Relaxed structures from a DFT study of a Si vacancy near the interface of HfO2/SiO2 on Si(110)

They can include metastable forms and reference structures, such as a clean host or a free molecule. Learned potentials proposed many of the starting structures, and made any amorphous part.

A periodic cell (H4Hf34O130Si121, charge +2), relaxed in HSE06:
289
Lattice="10.8885 0 0 0 11.549 0 -0.6497 0.8591 35.8661" pbc="T T T"
O 10.76 0.108 0.124
Si 2.392 5.835 0.155
Si 6.629 7.86 0.197
Si 8.015 5.933 0.257
Si 1.162 7.898 0.295
Si 2.569 9.828 0.331
Si 7.778 9.948 0.251
Si 6.727 3.921 0.391
Si 6.449 0.331 0.515
Si 2.553 2.113 0.494
Si 1.079 3.924 0.489
Si 8.087 1.979 0.61
Si 1.254 0.161 0.996
Si 3.889 5.944 2.077
Si 5.303 7.845 2.16
Si 9.036 9.474 2.228
Si 3.915 9.737 2.248
Si 5.343 4.076 2.288
Si 9.268 5.959 2.279
Si 10.754 7.869 2.279
Si 5.137 0.189 2.388
Si 3.937 2.198 2.358
Si 10.738 4.076 2.44
Si 9.334 2.255 2.52
Si 1.12 0.254 3.679
Si 2.584 5.997 4.103
Si 6.588 7.853 4.131
Si 2.49 9.843 4.111
Si 6.592 0.187 4.216
Si 2.498 2.142 4.18
Si 6.628 4.095 4.23
Si 8.005 5.982 4.235
Si 1.175 7.903 4.218
Si 7.941 9.809 4.239
Si 7.938 2.113 4.333
Si 1.212 4.102 4.308
Si 10.715 0.195 5.833
Si 5.242 0.197 6.126
Si 3.87 2.111 6.101
Si 5.237 4.035 6.119
Si 3.897 5.986 6.071
Si 9.351 5.981 6.148
Si 5.223 7.917 6.056
Si 10.722 7.885 6.139
Si 9.367 9.813 6.101
Si 3.853 9.852 6.064
Si 9.369 2.12 6.178
Si 10.712 4.063 6.203
Si 1.184 0.195 7.819
Si 6.607 0.204 8.036
Si 2.539 2.117 8.024
Si 6.609 4.038 8.027
Si 2.562 5.961 8.048
Si 7.945 5.984 8.016
Si 1.213 7.907 8.04
Si 6.578 7.913 7.978
Si 2.554 9.831 8.022
Si 7.965 9.821 8.02
Si 7.989 2.116 8.095
Si 1.192 4.047 8.121
Si 10.681 11.726 9.732
Si 9.383 5.997 9.876
Si -0.159 7.911 9.942
Si 5.224 7.896 9.911
Si 9.335 9.822 9.93
Si 5.244 11.751 9.947
Si 3.86 2.129 9.979
Si 9.388 2.116 9.994
Si 5.282 4.016 9.971
Si -0.183 4.07 10.047
Si 3.902 5.935 10.004
Si 3.879 9.835 9.994
Si 6.687 7.884 11.735
Si 1.096 11.732 11.656
Si 2.343 2.164 11.806
Si 6.834 4.014 11.762
Si 8.062 5.993 11.768
Si 1.222 7.866 11.85
Si 6.641 11.767 11.822
Si 2.496 9.844 11.933
Si 8.021 9.825 11.897
Si 8.089 2.046 11.956
Si 2.533 5.937 11.966
Si 1.007 4.074 12.106
Si 5.353 4.087 13.493
Si 5.128 0.426 13.579
Si 3.81 2.34 13.563
Si 5.381 8.008 13.647
Si -0.15 11.722 13.633
Si 4.078 9.912 13.718
Si 4.066 6.006 13.777
Si 9.252 5.992 13.773
Si -0.102 7.774 13.762
Si 9.479 9.694 13.806
Si 9.199 1.895 14.089
Si 10.416 3.991 14.137
O 1.212 0.353 14.588
H 5.868 0.678 14.815
H 8.255 6.206 14.858
O 6.366 8.358 14.901
O 3.271 2.788 15.079
O 5.616 3.94 15.149
O 0.799 7.777 15.157
O 8.737 9.351 15.232
O 3.508 5.467 15.253
O 3.854 9.648 15.33
O 8.24 1.463 15.367
O 0.214 4.232 15.629
Si 4.099 4.022 15.824
Si 7.266 9.24 15.916
O 6.846 10.802 16.087
Si 1.256 11.546 16.162
O 0.436 10.157 16.251
Si 0.892 8.63 16.525
Si 7.629 0.583 16.625
O 2.709 11.342 16.817
Si 3.427 9.89 16.857
O 0.536 1.139 16.979
O 2.382 8.678 17.145
Si -0.146 4.491 17.183
O 9.383 5.362 17.345
O 7.173 8.486 17.317
O 4.044 3.904 17.402
O 6.559 1.431 17.514
O -0.097 8.088 17.645
O 8.81 11.646 17.612
O 10.434 3.142 18.002
O 1.042 5.259 17.96
O 4.49 9.908 18.068
Si 0.507 1.915 18.377
O 7.052 5.899 18.631
Si 8.638 5.752 18.706
O 1.954 2.312 18.993
Si 6.537 1.821 19.1
O 8.988 7.331 19.142
Hf 6.863 7.943 19.171
Si 10.478 8.019 19.211
O 7.312 3.192 19.331
Hf 3.667 3.719 19.343
Hf 9.138 11.146 19.486
O -0.076 0.999 19.612
Si 1.251 5.551 19.566
Si 4.229 9.497 19.641
O 5.03 2.064 19.743
O 4.79 7.927 19.669
O 2.836 5.564 19.787
O 7.729 9.639 19.841
O 0.606 7.004 19.93
O 7.293 0.633 19.95
O 10.382 9.449 19.958
O 8.995 4.996 20.09
O 2.745 9.807 20.137
O 0.573 4.395 20.459
O 5.025 4.794 20.508
Hf 7.002 4.56 20.736
O 5.251 10.169 20.688
O 6.716 6.733 21.009
Hf 1.627 1.459 21.072
O 3.016 2.949 21.12
Hf 4.514 6.659 21.431
O 9.048 11.3 21.524
Hf 6.928 10.773 21.576
O 3.191 12.035 21.794
Hf 10.113 4.676 21.928
Hf 4.609 2.104 21.977
O 3.111 7.978 22.038
O 0.734 11.202 21.994
O 6.409 3.069 22.07
O 9.568 7.459 22.099
Hf 10.01 9.443 22.226
Hf 2.507 10.003 22.153
O 8.096 5.044 22.532
O 7.792 9.212 22.549
O 5.69 12.014 22.637
O 9.473 2.89 22.703
O 1.04 2.149 22.835
O 3.422 5.59 22.801
Hf 7.757 7.14 22.813
O 0.541 5.564 22.991
O 0.966 8.792 22.952
O 5.625 7.403 23.107
Hf 10.158 0.883 23.259
Hf 1.799 6.99 23.464
O 3.78 2.892 23.72
Hf 7.601 2.918 23.764
O 3.823 10.032 23.764
O 8.27 1.001 23.929
O 9.777 10.481 23.895
O 6.003 4.702 24.458
Hf 4.036 4.838 24.53
Hf 4.902 8.497 24.626
Hf 5.019 11.684 24.594
Hf 1.937 2.287 24.746
O 6.324 10.125 24.661
O 6.083 1.886 24.835
O 8.355 6.792 24.777
O 3.35 7.119 24.851
O 0.227 1.132 25.031
O 3.179 0.784 25.283
O 2.113 4.268 25.28
O 0.694 6.807 25.391
Hf 8.319 10.543 25.458
O 7.982 3.54 25.659
Hf 7.176 5.466 26.011
O 5.878 7.091 26.014
O 9.794 9.272 26.079
Hf 9.824 7.379 26.155
O 8.915 12.034 26.526
O 4.52 9.231 26.602
O 3.914 5.41 26.663
O 5.305 11.807 26.665
Hf 6.504 2.355 26.776
Hf 1.775 5.673 26.809
O 1.631 2.042 26.907
O 7.4 9.82 27.113
Hf -0.069 12.066 27.087
O 4.46 2.546 27.256
O 8.614 6.144 27.343
Hf 3.287 0.798 27.426
O 6.26 4.292 27.409
O 1.762 10.83 27.4
Hf 4.463 7.337 27.464
O 0.17 4.679 27.603
O 2.452 7.54 27.637
Hf 5.736 10.193 27.913
O -0.119 7.437 28.032
Hf 1.143 9.053 28.311
Hf 4.434 4.194 28.429
O -0.384 1.758 28.525
O 2.492 4.554 28.484
O 6.925 1.695 28.57
O -0.419 10.508 28.614
Hf 1.077 3.049 28.71
Hf 9.786 5.669 28.985
O 4.921 6.072 29.045
O 5.321 8.512 28.956
O 4.328 11.436 29.037
O 2.658 1.825 29.299
O 8.112 11.32 29.746
O 8.295 4.591 29.775
Si 7.366 1.178 30.019
Si 9.575 10.683 29.957
O 1.798 9.019 30.123
O 0.225 4.327 30.165
O 4.712 3.3 30.345
O 9.297 9.207 30.452
Hf 4.139 1.137 30.599
Hf 5.371 7.242 30.635
O 9.747 6.739 30.666
O 8.375 2.175 30.782
O 6.058 0.923 30.928
O 7.238 7.583 31.002
Si 8.204 3.748 31.135
O -0.476 11.506 31.077
Si 8.797 7.901 31.212
O 4.039 8.422 31.449
Si 2.45 8.544 31.533
O 0.486 2.339 31.744
Si 0.083 3.916 31.732
Si 5.215 4.065 31.728
O 4.857 5.61 31.732
O 6.81 3.921 31.937
O 1.82 7.103 31.941
O 9.428 4.11 32.166
O 3.374 11.809 32.212
Si -0.124 0.938 32.282
O 1.138 4.694 32.686
O 2.064 9.551 32.74
O 4.421 3.139 32.844
O 8.943 8.266 32.793
Si 1.334 6.224 33.176
Si 2.37 11.058 33.217
O 9.528 1.202 33.283
O 0.967 11.844 33.271
O -0.112 6.655 33.741
Si 9.588 7.655 34.096
Si 4.317 3.019 34.447
O 2.323 6.407 34.486
Si 9.026 1.085 34.778
O 2.782 10.966 34.817
O 8.475 6.822 34.934
H 5.072 8.673 34.881
O 8.112 11.287 34.899
O 5.044 1.665 34.992
O 2.774 2.944 34.956
O 5.061 4.346 35.041
O 10.213 8.842 35.022
O 8.237 2.472 35.09
H -0.538 4.584 35.246

A periodic cell (H4Hf34O130Si121, charge +1, net moment 1 μB), relaxed in HSE06:
289
Lattice="10.8885 0 0 0 11.549 0 -0.6497 0.8591 35.8661" pbc="T T T"
Si 2.598 2.107 0.217
Si 2.347 5.774 0.218
Si 2.706 9.628 0.176
Si 1.125 7.822 0.327
Si 6.617 7.797 0.251
Si 7.763 9.874 0.306
Si 8.04 5.894 0.384
Si 1.025 3.838 0.483
Si 6.899 3.821 0.513
Si 6.476 0.275 0.563
Si 8.23 1.818 0.804
Si 3.857 5.884 2.105
Si 5.259 3.956 2.242
Si 5.224 7.823 2.187
Si 3.822 9.744 2.239
Si 9.143 9.672 2.228
Si 3.78 2.076 2.283
Si 9.319 5.873 2.335
Si 10.653 7.849 2.277
Si 5.097 0.153 2.388
Si 10.66 3.902 2.451
Si 9.697 1.759 2.69
Si 0.769 0.426 3.969
Si 2.254 9.946 4.026
Si 2.514 6.012 4.112
Si 6.553 0.15 4.232
Si 2.392 2.152 4.185
Si 6.592 3.981 4.184
Si 7.916 5.929 4.209
Si 6.521 7.83 4.154
Si 1.092 7.915 4.186
Si 7.88 9.757 4.189
Si 7.965 2.04 4.277
Si 1.145 4.122 4.296
Si 5.106 7.926 6.028
Si 3.716 9.878 5.987
Si 5.159 0.186 6.109
Si 10.582 0.209 6.058
Si 3.805 2.106 6.083
Si 5.187 4.022 6.078
Si 3.829 5.964 6.073
Si 9.258 5.965 6.132
Si 10.628 7.884 6.117
Si 9.251 9.803 6.106
Si 9.245 2.128 6.234
Si 10.628 4.052 6.198
Si 1.119 0.191 7.929
Si 6.512 0.198 8.034
Si 2.469 2.122 8.02
Si 6.511 4.049 8.027
Si 2.484 5.954 8.04
Si 7.849 5.995 8.002
Si 1.129 7.893 8.018
Si 6.465 7.918 7.968
Si 2.47 9.823 7.997
Si 7.864 9.811 8.023
Si 7.867 2.135 8.124
Si 1.112 4.044 8.114
Si 10.595 11.732 9.791
Si 9.296 6 9.862
Si 5.145 7.89 9.917
Si 10.647 7.913 9.923
Si 9.253 9.817 9.926
Si 5.16 11.75 9.946
Si 3.788 2.135 9.978
Si 9.301 2.119 10.001
Si 5.197 4.03 9.971
Si 10.618 4.075 10.036
Si 3.814 5.936 10.008
Si 3.802 9.826 9.973
Si 6.614 7.879 11.741
Si 1.027 11.737 11.686
Si 2.274 2.172 11.814
Si 6.76 4.019 11.759
Si 7.993 5.995 11.767
Si 1.142 7.865 11.832
Si 6.568 11.765 11.818
Si 2.416 9.842 11.911
Si 7.942 9.826 11.892
Si 8.008 2.053 11.961
Si 2.452 5.945 11.965
Si 0.933 4.076 12.092
Si 5.282 4.098 13.486
Si 5.056 0.423 13.574
Si 3.748 2.342 13.569
Si 5.303 8.011 13.647
Si -0.215 11.723 13.649
Si -0.171 7.787 13.745
Si 3.999 9.911 13.689
Si 3.99 6.007 13.776
Si 9.19 5.997 13.772
Si 9.407 9.699 13.789
Si 9.141 1.903 14.08
Si 10.361 3.998 14.123
O 1.148 11.888 14.618
H 5.792 0.631 14.823
H 8.2 6.211 14.864
O 6.268 8.37 14.928
O 3.218 2.787 15.099
O 5.563 3.951 15.149
O 0.741 7.807 15.144
O 8.67 9.355 15.227
O 3.446 5.474 15.269
O 3.755 9.672 15.313
O 8.191 1.47 15.379
O 0.179 4.23 15.624
Si 4.049 4.03 15.815
Si 7.205 9.242 15.906
O 6.795 10.801 16.126
Si 1.201 11.548 16.185
O 0.37 10.168 16.316
Si 0.842 8.636 16.518
Si 7.589 0.588 16.621
Si 3.37 9.892 16.845
O 2.648 11.344 16.859
O 0.493 1.156 17
Si -0.154 4.504 17.171
O 2.331 8.678 17.151
O 7.145 8.482 17.316
O 4.014 3.914 17.406
O 9.38 5.382 17.356
O 6.528 1.439 17.525
O -0.133 8.064 17.643
O 8.773 11.661 17.623
O 10.428 3.174 18.029
O 1.041 5.268 17.954
O 4.451 9.9 18.049
Si 0.49 1.936 18.387
O 7.048 5.895 18.649
Si 8.636 5.758 18.715
O 1.944 2.318 19.004
Si 6.531 1.829 19.101
O 8.973 7.336 19.168
Hf 6.861 7.95 19.155
Si 10.467 8.025 19.208
O 7.311 3.197 19.339
Hf 3.655 3.731 19.331
Hf 9.135 11.163 19.477
O -0.09 1.023 19.631
Si 1.25 5.567 19.555
Si 4.215 9.506 19.623
O 4.789 7.939 19.672
O 5.027 2.075 19.753
O 2.836 5.582 19.788
O 7.72 9.652 19.836
O 0.6 7.015 19.931
O 7.291 0.648 19.961
O 10.374 9.458 19.956
O 8.996 4.999 20.099
O 2.734 9.808 20.141
O 0.581 4.411 20.458
O 5.023 4.793 20.509
Hf 7.003 4.566 20.737
O 5.235 10.194 20.668
O 6.708 6.731 21.016
Hf 1.629 1.469 21.066
O 3.012 2.957 21.124
Hf 4.518 6.663 21.41
O 9.044 11.305 21.53
Hf 6.924 10.771 21.553
O 3.195 12.042 21.792
Hf 10.121 4.677 21.923
Hf 4.617 2.109 21.953
O 3.124 7.988 22.043
O 0.736 11.21 22.002
O 6.415 3.078 22.082
O 9.573 7.469 22.102
Hf 2.512 10.011 22.148
Hf 10.008 9.451 22.219
O 8.108 5.048 22.539
O 7.786 9.212 22.535
O 5.708 12.029 22.637
O 9.479 2.887 22.702
O 1.045 2.159 22.835
O 3.43 5.596 22.79
Hf 7.76 7.145 22.805
O 0.971 8.798 22.947
O 0.547 5.571 22.988
O 5.631 7.404 23.108
Hf 10.168 0.885 23.265
Hf 1.812 6.995 23.45
O 3.807 2.904 23.71
Hf 7.615 2.929 23.769
O 3.845 10.049 23.757
O 9.775 10.475 23.902
O 8.294 1.013 23.967
O 6.035 4.714 24.463
Hf 4.064 4.847 24.509
Hf 4.915 8.512 24.611
Hf 5.044 11.701 24.584
Hf 1.958 2.299 24.727
O 6.348 10.141 24.673
O 8.371 6.815 24.775
O 3.366 7.125 24.843
O 6.113 1.901 24.865
O 0.255 1.134 25.034
O 3.207 0.813 25.274
O 2.145 4.282 25.261
O 0.709 6.823 25.375
Hf 8.344 10.566 25.48
O 8.015 3.556 25.662
Hf 7.201 5.481 26.012
O 5.911 7.114 26.014
Hf 9.845 7.401 26.139
O 9.835 9.304 26.121
O 8.958 12.05 26.545
O 3.963 5.417 26.645
O 4.535 9.248 26.582
O 5.306 11.821 26.658
Hf 6.56 2.357 26.799
Hf 1.815 5.688 26.779
O 1.666 2.073 26.894
O 7.419 9.863 27.149
Hf -0.03 12.083 27.101
O 4.525 2.56 27.295
O 8.653 6.163 27.329
Hf 3.319 0.836 27.418
O 6.321 4.297 27.433
Hf 4.487 7.36 27.45
O 1.797 10.861 27.365
O 0.214 4.695 27.585
O 2.478 7.545 27.574
Hf 5.728 10.226 27.902
O -0.089 7.448 28.009
Hf 1.171 9.061 28.239
Hf 4.48 4.242 28.423
O 7.04 1.572 28.541
O -0.321 1.77 28.549
O 2.534 4.6 28.472
Hf 1.126 3.086 28.688
O -0.329 10.527 28.681
Hf 9.832 5.693 28.964
O 4.971 6.122 29.041
O 5.256 8.57 28.958
O 4.355 11.485 29.037
O 2.71 1.884 29.297
O 8.371 4.577 29.712
O 8.313 11.337 29.929
Si 7.473 1.16 30.032
O 1.863 8.953 30.015
Si 9.775 10.703 30.091
O 0.29 4.315 30.172
O 4.8 3.349 30.322
Hf 4.214 1.215 30.582
O 9.72 6.755 30.634
Hf 5.387 7.324 30.637
O 9.54 9.252 30.671
O 8.441 2.21 30.773
O 6.128 0.927 30.895
O 7.265 7.758 30.852
Si 8.288 3.784 31.102
Si 8.82 7.936 31.234
O -0.161 11.516 31.165
O 4.027 8.477 31.489
Si 2.43 8.577 31.482
Si 5.314 4.122 31.708
O 4.925 5.662 31.706
Si 0.16 3.962 31.753
O 0.574 2.385 31.896
O 6.907 4.016 31.886
O 1.8 7.181 31.983
O 9.498 4.144 32.146
O 3.364 11.909 32.178
Si -0.048 0.991 32.373
O 1.902 9.723 32.51
O 1.225 4.747 32.667
O 4.604 3.138 32.811
O 8.813 8.142 32.839
O 9.486 1.104 33.206
Si 1.331 6.271 33.213
Si 2.496 11.038 33.185
O 1.102 12.018 33.583
O -0.163 6.606 33.687
Si 9.545 7.59 34.135
Si 4.562 3.08 34.434
O 2.29 6.46 34.521
Si 8.946 0.977 34.717
O 3.042 10.651 34.662
O 3.021 3.284 34.876
H 5.085 8.525 34.92
O 8.036 11.204 34.86
O 5.083 1.657 35.022
O 5.482 4.297 34.962
O 8.478 6.771 35.018
O 10.237 8.797 34.978
O 8.253 2.358 35.167
H -0.597 4.593 35.229
Si 0.959 0.867 35.437
O -0.63 12.366 35.669

A periodic cell (H4Hf34O130Si121, charge +1, net moment 1 μB), relaxed in HSE06:
289
Lattice="10.8885 0 0 0 11.549 0 -0.6497 0.8591 35.8661" pbc="T T T"
O 10.802 0.136 0.102
Si 2.394 5.837 0.177
Si 6.655 7.879 0.212
Si 8.022 5.943 0.267
Si 1.168 7.898 0.318
Si 2.575 9.829 0.346
Si 7.815 9.959 0.279
Si 6.735 3.928 0.385
Si 6.461 0.327 0.514
Si 2.566 2.105 0.505
Si 1.094 3.917 0.509
Si 8.082 1.989 0.606
Si 1.271 0.162 1.02
Si 3.9 5.945 2.086
Si 5.322 7.842 2.172
Si 9.124 9.614 2.232
Si 5.352 4.077 2.287
Si 9.286 5.956 2.278
Si 10.735 7.889 2.281
Si 3.934 9.732 2.252
Si 5.154 0.186 2.392
Si 3.956 2.196 2.363
Si 10.733 4.051 2.448
Si 9.331 2.223 2.515
Si 1.16 0.227 3.679
Si 2.579 5.989 4.108
Si 2.51 9.828 4.116
Si 6.605 0.17 4.226
Si 2.511 2.128 4.182
Si 6.63 4.09 4.235
Si 8.008 5.978 4.231
Si 6.588 7.846 4.153
Si 1.178 7.895 4.206
Si 7.941 9.782 4.218
Si 7.929 2.112 4.33
Si 1.217 4.085 4.308
Si 10.725 0.188 5.812
Si 5.244 0.186 6.125
Si 3.88 2.104 6.102
Si 5.233 4.037 6.117
Si 3.884 5.973 6.084
Si 9.358 5.975 6.14
Si 5.221 7.896 6.06
Si 10.723 7.887 6.132
Si 3.865 9.831 6.07
Si 9.363 9.814 6.083
Si 9.374 2.107 6.166
Si 10.713 4.054 6.202
Si 1.187 11.735 7.809
Si 6.609 0.195 8.033
Si 2.541 2.11 8.022
Si 6.614 4.03 8.022
Si 7.95 5.978 8.01
Si 1.209 7.9 8.038
Si 6.584 7.902 7.977
Si 2.551 9.826 8.018
Si 7.969 9.816 8.009
Si 7.99 2.11 8.084
Si 1.191 4.036 8.12
Si 2.551 5.955 8.051
Si 10.684 11.724 9.723
Si 9.384 5.989 9.871
Si -0.165 7.91 9.937
Si 5.227 7.89 9.908
Si 9.336 9.818 9.922
Si 5.244 11.745 9.944
Si 3.862 2.122 9.976
Si 9.388 2.107 9.985
Si 5.283 4.011 9.964
Si 10.701 4.064 10.043
Si 3.904 5.927 10
Si 3.88 9.827 9.987
Si 1.099 11.728 11.649
Si 6.686 7.877 11.735
Si 2.346 2.162 11.808
Si 6.832 4.006 11.761
Si 8.059 5.987 11.761
Si 1.221 7.86 11.843
Si 6.64 11.759 11.818
Si 8.085 2.042 11.947
Si 2.492 9.84 11.923
Si 8.016 9.823 11.887
Si 2.532 5.936 11.959
Si 1.01 4.067 12.098
Si 5.352 4.085 13.491
Si 5.126 0.42 13.575
Si 3.813 2.332 13.565
Si 5.375 8.005 13.643
Si -0.156 11.715 13.623
Si 4.072 9.906 13.705
Si 4.066 5.998 13.771
Si 9.252 5.987 13.765
Si -0.107 7.774 13.75
Si 9.471 9.689 13.791
Si 9.2 1.891 14.077
Si 10.416 3.987 14.125
O 1.203 11.884 14.592
H 5.869 0.652 14.813
H 8.26 6.201 14.855
O 6.347 8.356 14.914
O 3.271 2.782 15.086
O 5.617 3.937 15.153
O 0.789 7.785 15.155
O 8.728 9.353 15.226
O 3.507 5.467 15.256
O 3.836 9.655 15.324
O 8.243 1.461 15.369
O 0.207 4.224 15.629
Si 4.099 4.021 15.817
Si 7.261 9.238 15.909
O 6.843 10.799 16.105
Si 1.246 11.543 16.164
O 0.419 10.159 16.282
Si 0.883 8.63 16.523
Si 7.628 0.586 16.619
Si 3.417 9.889 16.849
O 2.696 11.34 16.831
O 0.532 1.146 16.978
O 2.374 8.677 17.146
Si -0.15 4.488 17.177
O 7.178 8.486 17.318
O 4.044 3.906 17.402
O 9.38 5.362 17.35
O 6.56 1.434 17.515
O -0.097 8.074 17.648
O 8.807 11.653 17.619
O 10.43 3.146 18.012
O 1.037 5.254 17.963
O 4.483 9.904 18.063
Si 0.504 1.917 18.375
O 7.05 5.896 18.64
Si 8.637 5.752 18.709
O 1.951 2.314 18.995
Si 6.536 1.822 19.098
O 8.984 7.331 19.148
Hf 6.862 7.946 19.163
Si 10.477 8.016 19.211
O 7.312 3.192 19.337
Hf 3.665 3.72 19.334
Hf 9.138 11.147 19.483
O -0.076 1 19.614
Si 1.246 5.547 19.566
Si 4.224 9.498 19.634
O 5.03 2.066 19.744
O 4.788 7.928 19.67
O 2.831 5.563 19.789
O 7.727 9.64 19.844
O 0.599 6.999 19.937
O 7.291 0.636 19.953
O 10.38 9.447 19.959
O 8.993 4.998 20.095
O 2.741 9.806 20.138
O 0.571 4.392 20.465
O 5.021 4.796 20.508
Hf 6.998 4.563 20.736
O 5.246 10.173 20.682
O 6.71 6.733 21.014
Hf 1.624 1.465 21.07
O 3.014 2.95 21.12
Hf 4.511 6.66 21.428
O 9.045 11.301 21.525
Hf 6.924 10.774 21.57
O 3.188 12.037 21.792
Hf 10.11 4.679 21.929
Hf 4.606 2.105 21.974
O 3.109 7.979 22.038
O 0.732 11.203 21.995
O 6.404 3.072 22.073
O 9.563 7.461 22.104
Hf 10.005 9.445 22.226
Hf 2.504 10.005 22.15
O 8.091 5.045 22.535
O 7.788 9.215 22.551
O 5.686 12.014 22.636
O 9.471 2.892 22.705
O 1.038 2.15 22.836
O 3.419 5.593 22.802
Hf 7.751 7.142 22.814
O 0.539 5.566 22.992
O 0.963 8.794 22.951
O 5.621 7.408 23.11
Hf 10.156 0.885 23.259
Hf 1.798 6.992 23.463
O 3.777 2.894 23.72
Hf 7.599 2.921 23.765
O 3.819 10.035 23.765
O 8.269 1.005 23.931
O 9.776 10.484 23.895
O 5.998 4.705 24.462
Hf 4.031 4.84 24.532
Hf 4.898 8.501 24.629
Hf 5.015 11.688 24.594
Hf 1.935 2.288 24.748
O 6.319 10.128 24.663
O 6.081 1.888 24.834
O 8.351 6.788 24.776
O 3.346 7.124 24.851
O 0.226 1.135 25.031
O 3.175 0.787 25.284
O 2.11 4.27 25.282
O 0.693 6.808 25.39
Hf 8.315 10.545 25.458
O 7.977 3.543 25.66
Hf 7.171 5.469 26.015
O 5.875 7.096 26.016
O 9.781 9.266 26.073
Hf 9.822 7.374 26.155
O 8.919 12.033 26.523
O 4.516 9.236 26.605
O 3.911 5.414 26.665
O 5.301 11.813 26.665
Hf 6.495 2.359 26.777
Hf 1.773 5.675 26.813
O 1.628 2.046 26.91
O 7.395 9.831 27.114
Hf -0.068 12.072 27.091
O 4.455 2.553 27.256
O 8.611 6.145 27.343
Hf 3.284 0.803 27.432
O 6.256 4.295 27.413
O 1.762 10.834 27.402
Hf 4.461 7.341 27.468
O 0.169 4.682 27.603
O 2.45 7.543 27.637
Hf 5.731 10.199 27.92
O -0.12 7.439 28.028
Hf 1.138 9.055 28.316
Hf 4.432 4.198 28.438
O -0.389 1.767 28.523
O 2.49 4.556 28.486
O 6.925 1.696 28.565
O -0.421 10.514 28.611
Hf 1.074 3.053 28.721
Hf 9.782 5.671 28.992
O 4.919 6.076 29.047
O 5.325 8.514 28.956
O 4.325 11.441 29.039
O 2.656 1.827 29.3
O 8.11 11.322 29.741
O 8.291 4.594 29.773
Si 7.365 1.181 30.016
Si 9.573 10.687 29.959
O 1.792 9.012 30.124
O 0.222 4.339 30.164
O 4.71 3.304 30.347
O 9.294 9.208 30.44
Hf 4.137 1.142 30.611
Hf 5.371 7.244 30.644
O 9.74 6.746 30.662
O 8.373 2.18 30.774
O 6.057 0.924 30.921
O 7.237 7.591 31.009
Si 8.202 3.75 31.137
O -0.479 11.511 31.073
Si 8.798 7.91 31.221
O 4.035 8.426 31.439
Si 2.445 8.542 31.539
O 0.481 2.343 31.721
Si 0.084 3.921 31.734
Si 5.211 4.064 31.737
O 4.856 5.611 31.729
O 6.808 3.923 31.933
O 1.823 7.101 31.947
O 9.428 4.115 32.161
O 3.38 11.801 32.209
Si -0.126 0.946 32.282
O 1.144 4.695 32.679
O 2.059 9.557 32.733
O 4.42 3.134 32.843
O 8.957 8.282 32.793
Si 1.33 6.225 33.189
Si 2.372 11.06 33.226
O 9.53 1.214 33.279
O 0.977 11.857 33.255
O -0.127 6.645 33.719
Si 9.592 7.661 34.104
Si 4.321 3.022 34.457
O 2.312 6.412 34.493
Si 9.041 1.098 34.787
O 2.78 10.964 34.816
O 8.468 6.833 34.923
H 5.079 8.676 34.909
O 8.13 11.301 34.901
O 5.048 1.667 34.988
O 2.776 2.95 34.954
O 5.064 4.357 35.027
O 10.238 8.838 35.018
O 8.247 2.484 35.089
H -0.512 4.586 35.254
